First-principles data

When MnPtNi2 (space group I-4m2) is calculated with OFR2 (remark: not the ground state), the magnetic moment per atom is 1.27 Bohr magnetons per atom.

We ran WC on ordered Zr1.5Ti1.5Sn (space group P-6m2) (periodic 1/1 multilayer) and found that its R(589 nm) is 54.15 %, its optical constant n at 589 nm is 2.971, its absorption index k at 589 nm is 3.186, its optical constant n at 193 nm is 1.209 and its absorption index k at 193 nm is 2.542.